compound & system & theory & remark & result \\
\hline
aqueous cleavage of the Si-O bond of Si(OSiH3)2(O⁻)-OSiH3 (a cluster model of SiO2 in an alkali) by acid hydrolysis with H3O⁺ & 3 further explicit waters, etchant at 1 mol/L, associative path & PBE0-D3(BJ)/SMD//B3LYP-D4 & this method missed its lab check; in ωB97M-V/SMD it lies below a neighboring minimum, so is no barrier from that side & ΔG‡(TS1) vs. separated reactants (Si–O formation, 25 °C) -9.2 kJ/mol; Gibbs free energy of the second transition state (H transfer) relative to the separated reactants at 25 °C 4.6 kJ/mol; ΔG‡ for H transfer via TS3 measured from the separated reactants at 25 °C 2.4 kJ/mol \\
reaction in which water breaks the Si-F bond of aqueous Si(OH)$_3$-F & no further explicit waters, etchant at 1 mol/L, associative path & DLPNO-CCSD(T)/CBS//B3LYP-D4 plus ωB97M-V/SMD solvation & this method missed its lab check; in ωB97M-V/SMD it lies below a neighboring minimum, so is no barrier from that side & ΔG‡(TS1) vs. separated reactants (Si–O formation, 25 °C) 38.2 kJ/mol \\
the aqueous oxidation of the In-As bond of In(OH)2(H2O)-AsH2 (a cluster model of InAs) by H2O2 & no further explicit waters, etchant at 1 mol/L, multistep oxidation & ωB97M-V/SMD//B3LYP-D4 & this method missed its lab check; probably too high, as this functional overestimates saddles with a long O-O bond; includes the metal's uptake of water; the metal may hold too few waters & Gibbs energy of the first transition state relative to the separated reactants (As-O forms, O-O breaks and H transfer, 25 °C) 127.8 kJ/mol \\
reaction of the HF$_2$⁻ anion with GeH(SiH$_3$)$_2$–OH (model compound for SiGe) that cleaves the Ge–O linkage in water & 3 further explicit waters, etchant at 1 mol/L, associative path & ωB97M-V/C-PCM//B3LYP-D4 & this method missed its lab check; no saddle was found, so a constrained structure stands in for it & ΔG‡(TS1) vs. separated reactants (Ge–F formation, 25 °C) 52.2 kJ/mol; Gibbs energy ΔG of the Ge–O bond-breaking transition state TS3 at 25 °C referenced to infinitely separated reactants 33.4 kJ/mol \\
splitting of the silicon–hydrogen bond of SiH(SiH$_3$)$_2$–H (a cluster mimicking silicon) by HF dissolved in water & 4 further explicit waters, etchant at 1 mol/L, associative path & LC-ωPBE-D3(BJ)/SMD//B3LYP-D4 & this method missed its lab check; no saddle was found, so a constrained structure stands in for it & ΔG‡(TS1) vs. separated reactants (Si–F formation, 25 °C) 80.5 kJ/mol \\
the aqueous cleavage of the Si-O bond of SiF3-OGe(OH)3 (a cluster model of SiGe's oxide) by H3PO4 & 3 further explicit waters, etchant at 1 mol/L, associative path & ωB97M-V/SMD//B3LYP-D4 & this method missed its lab check & ΔG‡(TS1) vs. separated reactants (Si–O formation, 25 °C) 13.5 kJ/mol; relative free energy ΔG of the adduct IM1 at 25 °C (separated reactants taken as zero) -2.9 kJ/mol \\
Ge-Ge bond cleavage in Ge(OH)F$_2$-GeH$_3$ (a cluster model of germanium) by HF$_2$⁻ in aqueous solution & 3 further explicit waters, etchant at 1 mol/L, associative path & r2SCAN-D4/SMD//B3LYP-D4 & this method missed its lab check; no saddle was found, so a constrained structure stands in for it & ΔG‡(TS1) vs. separated reactants (Ge–F formation, 25 °C) 21.5 kJ/mol \\
Si-H bond breaking by aqueous HF$_2$⁻ etchant on silicon (SiH(SiH$_3$)F-H cluster model) & 3 further explicit waters, etchant at 1 mol/L, associative path & LC-ωPBE-D3(BJ)/SMD//B3LYP-D4 & this method missed its lab check; no saddle was found, so a constrained structure stands in for it & ΔG‡(TS1) vs. separated reactants (Si–F formation, 25 °C) 31.0 kJ/mol \\
reaction in which Br$_2$ in water oxidizes the cadmium–sulfur bond of the CdS model cluster Cd(OH)(H$_2$O)$_2$-SH & 3 further explicit waters, etchant at 1 mol/L, multistep oxidation & r2SCAN-D4/SMD//B3LYP-D4 & this method missed its lab check; no saddle was found, so a constrained structure stands in for it; includes the metal's uptake of water; the metal may hold too few waters & ΔG‡(TS1) vs. separated reactants (S–Br formation, 25 °C) 6.7 kJ/mol \\
the aqueous cleavage of the Si-O bond of SiF3-OAl(OH)3⁻ (a cluster model of a silicate of Al) by F⁻ & 3 further explicit waters, etchant at 1 mol/L, associative path & ωB97M-V/SMD//B3LYP-D4 & this method missed its lab check; in ωB97M-V/SMD it lies below a neighboring minimum, so is no barrier from that side; continuum solvation is poor at so high a charge; includes the metal's uptake of water; the metal may hold too few waters; forms with a further bridge, which can be much lower, were left out & ΔG‡(TS1) vs. separated reactants (Si–F formation, 25 °C) 36.2 kJ/mol \\
the aqueous cleavage of the B-O bond of BF2-OSi(OH)3 (a cluster model of borosilicate glass) by HF with H3PO4 & 3 further explicit waters, etchant at 1 mol/L, its parts already together, associative path & ωB97M-V/SMD//B3LYP-D4 & this method missed its lab check; in ωB97M-V/SMD it lies below a neighboring minimum, so is no barrier from that side & relative Gibbs free energy of TS1 (B-F bond forming and 2 H transfers, 25 °C, separated reactants set to zero) 16.9 kJ/mol; Gibbs free energy of the second transition state (H transfer) relative to the separated reactants at 25 °C -30.1 kJ/mol \\
breaking of the silicon-silicon bond in SiH(SiH$_3$)$_2$-SiH$_3$ (a molecular model of silicon) by the F⁻ ion in water & 1 further explicit water, etchant at 1 mol/L, associative path & ωB97M-V/C-PCM//B3LYP-D4 & this method missed its lab check; no saddle was found, so a constrained structure stands in for it; with so few waters the separated reactants lie too high, so the etchant seems too reactive & ΔG‡(TS1) vs. separated reactants (Si–F formation, 25 °C) 20.1 kJ/mol \\
reaction in which Br$_2$ in water oxidizes the aluminum–arsenic bond of the AlAs model cluster Al(OH)$_2$(H$_2$O)-AsH$_2$ & 3 further explicit waters, etchant at 1 mol/L, multistep oxidation & r2SCAN-D4/SMD//B3LYP-D4 & this method missed its lab check; no saddle was found, so a constrained structure stands in for it; in ωB97M-V/SMD it lies below a neighboring minimum, so is no barrier from that side; includes the metal's uptake of water; the metal may hold too few waters & relative Gibbs free energy of TS1 vs. separated reactants (As–Br formation with Br–Br cleavage, 25 °C) 0.4 kJ/mol; G$_{rel}$(TS2) at 25 °C (As–O bond making, isolated reactants = 0) -206.3 kJ/mol \\
the aqueous cleavage of the Hf-O bond of Hf(OH)3-OHf(OH)3 (a cluster model of HfO2) by H2SO4 & 3 further explicit waters, etchant at 1 mol/L, its parts already together, a path on which the metal first binds the new group & r2SCAN-D4/SMD//B3LYP-D4 & this method missed its lab check; includes the metal's uptake of water; the metal may hold too few waters; forms with a further bridge, which can be much lower, were left out & ΔG‡(TS1) vs. separated reactants (Hf–O formation, 25 °C) -121.3 kJ/mol \\
the aqueous cleavage of the Ge-Ge bond of GeH2(GeH3)-GeH3 (a cluster model of germanium) by F⁻ & 2 further explicit waters, etchant at 1 mol/L, direct path with no adduct & ωB97M-V/SMD//B3LYP-D4 & this method missed its lab check; no saddle was found, so a constrained structure stands in for it; in ωB97M-V/SMD it lies below a neighboring minimum, so is no barrier from that side & free energy of activation for step 1 (Ge-Ge bond rupture with Ge-F bond formation) relative to the separate reactants at 25 °C 119.3 kJ/mol \\
aqueous Si-N bond scission in Si(NH$_2$)$_2$F-N(SiH$_3$)$_2$ (a cluster representing silicon nitride) by H$_3$PO$_4$ in the presence of H$_3$O⁺ & 3 further explicit waters, etchant at 1 mol/L, its parts already together, associative path & ωB97M-V/C-PCM//B3LYP-D4 & this method missed its lab check; no saddle was found, so a constrained structure stands in for it & ΔG‡(TS1) vs. separated reactants (Si–O formation, 25 °C) 6.6 kJ/mol; Gibbs free energy of TS3 (Si-O bond formation) relative to the separated reactants at 25 °C -51.7 kJ/mol \\
the aqueous cleavage of the Si-O bond of Si(CH2SiH3)(OH)2-OSiH3 (a cluster model of a low-k film or a silane's monolayer) by water (helped by H3PO4) & 3 further explicit waters, etchant at 1 mol/L, associative path & ωB97M-V/C-PCM//B3LYP-D4 & this method missed its lab check; in ωB97M-V/SMD it lies below a neighboring minimum, so is no barrier from that side & relative Gibbs free energy of TS1 (Si-O bond forming and 3 H transfers, 25 °C, separated reactants set to zero) 103.4 kJ/mol; ΔG‡ of the second TS (Si–O scission with H transfer, 25 °C) measured from the separated reactants 85.9 kJ/mol \\
aqueous Si-N bond scission in Si(NH$_2$)F$_2$-NH$_2$ (a cluster representing silicon nitride) by HF in the presence of H$_3$O⁺ & 3 further explicit waters, etchant at 1 mol/L, its parts already together, associative path & r2SCAN-D4/SMD//B3LYP-D4 & this method missed its lab check & Gibbs free energy difference ΔG at 25 °C of transition state 1 (Si-F formation accompanied by H transfer) with respect to the sum of the isolated reactants 11.2 kJ/mol \\
aqueous cleavage of the Si-H bond of Si-H on the dimer of a nine-atom cage cut from Si(100) and capped with H (a cluster model of silicon) by HF2⁻ with NH4⁺ & 3 further explicit waters, etchant at 1 mol/L, its parts already together, associative path & LC-ωPBE-D3(BJ)/SMD//B3LYP-D4 & this method missed its lab check; the vibrations don't confirm a saddle & relative Gibbs free energy of TS1 (Si-F bond forming and 2 H transfers, 25 °C, separated reactants set to zero) 94.2 kJ/mol \\
Si–Si acid hydrolysis of SiH(SiH$_3$)F-SiH$_3$ (silicon cluster model, aqueous, with H$_3$O⁺) & 3 further explicit waters, etchant at 1 mol/L, associative path & ωB97M-V/SMD//B3LYP-D4 & this method missed its lab check; no saddle was found, so a constrained structure stands in for it; probably too high, as the hydronium must stay beside the bond & ΔG‡(TS1) vs. separated reactants (Si–O formation, 25 °C) 71.8 kJ/mol \\
water-induced Si–O bond scission in aqueous Si(OH)$_3$-OSi(OH)$_3$ (a molecular model of SiO$_2$) & 6 further explicit waters, in pure water, associative path & PBE0-D3(BJ)/SMD//B3LYP-D4 & this method missed its lab check; in ωB97M-V/SMD it lies below a neighboring minimum, so is no barrier from that side & ΔG‡(TS1) vs. separated reactants (Si–O formation, 25 °C) 38.5 kJ/mol; Gibbs free energy of the second transition state (H transfer) relative to the separated reactants at 25 °C 52.9 kJ/mol; ΔG‡ for H transfer via TS3 measured from the separated reactants at 25 °C 56.9 kJ/mol; fourth transition-state free energy with respect to infinitely separated reactants (silicon–oxygen bond cleavage, 25 °C) 59.5 kJ/mol \\
breaking of the Si–N bond of SiF$_2$-NH by a water molecule with the aid of H$_3$PO$_4$ in aqueous medium (silicon nitride modeled as the ring cluster SiF$_2$NH(SiH$_2$NH)$_2$) & 3 further explicit waters, etchant at 1 mol/L, associative path & PBE0-D3(BJ)/SMD//B3LYP-D4 & this method missed its lab check; the vibrations don't confirm a saddle & ΔG‡(TS1) vs. separated reactants (Si–O formation, 25 °C) 44.6 kJ/mol \\
the aqueous oxidation of the In-Sb bond of InCl2(H2O)-SbH2 (a cluster model of InSb) by H2O2 & 3 further explicit waters, etchant at 1 mol/L, multistep oxidation & PBE0-D3(BJ)/SMD//B3LYP-D4 & this method missed its lab check; includes the metal's uptake of water; the metal may hold too few waters & relative Gibbs free energy of TS1 (In-O bond forming and 2 H transfers, 25 °C, separated reactants set to zero) 59.4 kJ/mol; relative Gibbs energy ΔG of the intermediate (bond uncleaved, incoming non-water group bound to the metal, 25 °C, separated reactants as zero) 31.3 kJ/mol; ΔG(isolated reactants → TS2) at 25 °C (Sb-O forms while In-Sb and O-O break in TS2) 108.0 kJ/mol \\
aqueous-phase H$_2$PO$_4$⁻ attack cleaving the B–O linkage of a B(OH)F-OSi(OH)$_3$ cluster representing borosilicate glass & 3 further explicit waters, etchant at 1 mol/L, associative path & PBE0-D3(BJ)/SMD//B3LYP-D4 & this method missed its lab check; no saddle was found, so a constrained structure stands in for it & ΔG‡(TS1) vs. separated reactants (B–O formation, 25 °C) 7.5 kJ/mol \\